Ba3Pt2O7 in Cc
functional: DFT-HSE06
calculated E_g (direct): 0.58 eV